Computed values

Crystal  Symmetry  System  Theory  Remark  Relative energy E_rel (reference: P42/mnm structure) [meV per atom]
hexagonal zinc oxide  P63/mmc  -  rev-vdW-DF2  -  229.2
trigonal nickel(II) bromide  P-3m1  relaxed from the octahedral 1T phase  rev-vdW-DF2  doubtful: the cells may be in different spin or electronic states, so their differences needn't come from the stated change  -75.89
CrBr2  P-3m1  -  r2SCAN meta-GGA  doubtful: it includes the strain energy of another functional's geometry  40.76
hcp Ta  P63/mmc  -  PET-OMat-S (machine-learned potential)  -  260.9
orthorhombic vanadium disulfide  Pbcn  -  AM05  doubtful: it includes the strain energy of another functional's geometry  -61.01
bromellite (beryllium oxide)  -  -  MACE-MPA-0 (machine-learned potential)  -  4.27